With LAK on r²SCAN geometries, we obtain for an O atom (bonded to 2 Ga and 1 Zn; 2.88 Å from the defect) at an O vacancy (charge +2; the missing O was bonded to 2 Ga and 2 Zn; nearest metals Zn at 2.1 Å, Ga at 2.5 Å, Ga at 2.6 Å, Ga at 2.6 Å and Zn at 2.7 Å) in amorphous gallium zinc oxide with an atomic Ga:Zn ratio of 1:2 (remark: such values missed their lab check; a learned potential made the glass) a ¹⁷O C_Q of 4.15 MHz.

With rev-vdW-DF2//r²SCAN+rVV10, we obtain for the reaction GaCl3(g) → GaCl2* + Cl* (dissociative adsorption; GaCl2 goes to the As atom and Cl to the Ga atom) at two bonded surface atoms (bare Ga and bare As) on adsorbate-free GaAs(111)A in its (2×2) phase (1.66 nm² supercell) (remark: r2SCAN+rVV10 missed its lab check on barriers) an activation barrier from the adsorbed state of 0.13 eV and an apparent barrier referenced to separated reactants of -1.39 eV.

Calculations on interstitial F at the I2 stacking fault on (0001) in titanium (P6₃/mmc) with DFT (r2SCAN) (remark: not checked against measurements; the reference site may not be converged; this method probably overstates the magnetism) yield a ΔE_seg, most favourable site in the fault, negative values favouring segregation of -0.174 eV.

With rev-vdW-DF2, we obtain for the band of the O-H stretch of OH bonded to Hf and Mo (one mode per cell) at the reacting site after the step O-MoF5* + H2O → O-MoF4(OH)* + HF (earlier: MoF6 binds at O-H and loses F as HF) on hydroxylated monoclinic HfO2(-111), with 2.3 terminal OH and 2.3 bridging OH per nm² (1.3 nm² cell) (remark: other bonds also changed, which the equation doesn't show; the product may have lower forms) an average length of the bonds undergoing the stretching vibration of 0.975 Å.

Calculations on the reaction Sn* + 4 F* + THF(g) → Sn vacancy + SnF4(THF)(g) at a top Sn atom (originally bonded to 6 F) on SnF4(001) (1.65 nm² cell) with RPBE//r²SCAN+rVV10 (remark: not checked against measurements) yield an energy of the overall reaction per atom removed of 0.94 eV.

With PBE0-D3(BJ)/SMD//B3LYP-D4, we obtain for the cleavage of the Ga–O bond by aqueous HF₂⁻ in the GaCl₂(H₂O)-OGa(OH)₂(H₂O) cluster model of Ga₂O₃ (3 additional explicit water molecules, 1 M etchant, pathway in which the metal first binds the incoming group) (remark: this method missed its lab check; includes the metal's uptake of water; the metal may hold too few waters; forms with a further bridge, which can be much lower, were left out) a relative Gibbs energy of the pre-reactive complex (25 °C, separated reactants as zero) of -11.2 kJ mol⁻¹, a ΔG‡(TS1) vs. separated reactants (Ga–F formation, 25 °C) of 24.9 kJ mol⁻¹, a free energy of intermediate 1 (bond not yet cleaved, new ligand other than water bound to the metal) at 25 °C with respect to the separated reactants of -4.7 kJ mol⁻¹, a ΔG‡ of TS2 (Ga–F bond making with H transfer, 25 °C) measured from the separated reactants of -0.2 kJ mol⁻¹, a G_rel of intermediate 2 after coordination of a new non-water ligand to the metal and before bond cleavage (25 °C, reference: separated reactants) of -11.1 kJ mol⁻¹ and a Gibbs free energy of TS3 (Ga-O bond cleavage) relative to the separated reactants at 25 °C of 17.2 kJ mol⁻¹.

With r²SCAN+rVV10, we obtain for a 6-atom Sb cluster on bare Si(100), with buckled dimers (p(2×2)) (unreacted with the surface) (remark: this method missed its lab check) an E(heaped or upright) − E(flat-lying) of 0.67 eV.

Calculations on the reaction In* + 3 F* + CH3COOH(g) → In vacancy + InF2(CH3COO)(g) + HF(g) at a top In atom (originally bonded to 3 O and 3 F) on F-terminated bixbyite In₂O₃(111) (3.4 F nm⁻²) (1.78 nm² supercell) with HSE06-D3(BJ)//r²SCAN+rVV10 (remark: r2SCAN+rVV10 missed its lab check on which materials etch) yield an energy of the overall reaction per atom removed of 5.49 eV.

With LAK on r²SCAN geometries, we obtain for an In atom (bonded to 4 O; to 5 O without the defect; 2.36 Å from the defect) at an O vacancy holding one H (charge +1; as H on metal; the missing O was bonded to 3 In and 1 Ga; nearest metals Ga at 1.7 Å, In at 2.4 Å, In at 2.4 Å, In at 2.8 Å and Zn at 3.5 Å) in a-InGaZnO (In:Ga:Zn = 5:1:6) (remark: such values missed their lab check, which had only other elements; a learned potential made the glass) a ¹¹⁵In C_Q of 264 MHz.

With r²SCAN+rVV10//rev-vdW-DF2, we obtain for SiF₃CH₃* → CH₃* + SiF₃* on Si-terminated Mo₅Si₃(110) (remark: not checked against measurements) a reaction energy relative to isolated adsorbed species, without coadsorbate interactions of -0.46 eV.

With r²SCAN on HSE06 geometries, we obtain for Sn on La's site in hexagonal La2O3 (P-3m1) (charge -2, spin 1/2, about C1 symmetry, nucleus: O with 1 Sn at 2.31 Å and 3 La at 2.31 to 2.45 Å, 2.31 Å from the atom with the most spin, mean of 2 alike) (remark: this charge is never the stable one) a C_Q(¹⁷O) of -1.79 MHz and a Voronoi spin population of the atom of 0.079 electrons.

Calculations on Mg on Ga's site in zinc-blende GaP (F-43m) (charge -1, atom: P with 3 Ga at 2.32 to 2.33 Å and 1 Mg at 2.46 Å, 2.5 Å from the defect) with r²SCAN ΔSCF (remark: such values missed their lab check, which had only other elements; one k-point can split like atoms by about 0.3 eV) yield a P 2p core-electron binding energy shift (ΔCEBE) relative to the pristine lattice of -0.83 eV, an initial-state contribution to the P 2p core-level shift relative to the perfect crystal of -0.93 eV and a ΔE_B(P 2p) due to final-state effects (vs. the pristine host) of 0.10 eV.